Simulation summary

Compound & Space group & Case & Method & Remark & Highest Γ-point phonon frequency [cm⁻¹] \\
\hline
C$_4$H$_{12}$Br$_6$O$_4$Ta$_2$ & No. 2 & at 0.5 gigapascals & rVV10 & without LO-TO splitting & 3086 \\
Si$_2$H$_2$Cl$_4$ & No. 14 & at 4 gigapascals & rVV10 & without LO-TO splitting & 2285 \\